Calculated properties

Within BEEF-vdW, NaSbTe2 (P4mm, No. 99) (remark: doubtful: the gap is so narrow that the bands may be inverted) is found to have an electron effective mass of 0.11 electron masses.
Within PBEsol, lithium iodate (Pmn21, No. 31) is found to have an electron effective mass of 0.64 electron masses.